Calculated properties

* ZrO2 [P42/nmc], at 15 GPa: GGA-PBEsol Voigt–Reuss–Hill shear modulus 111.0 GPa, polycrystalline Young's modulus (Hill) 292.3 GPa, single-crystal elastic constant C11 458.9 GPa, single-crystal elastic constant C12 286.5 GPa, single-crystal elastic constant C13 118.6 GPa; vs expt.: ZrO2 (P42/nmc) at ambient pressure: Young's modulus 200 GPa (TZP ceramic); ZrO2 (baddeleyite, P21/c) at ambient pressure: shear modulus 97 GPa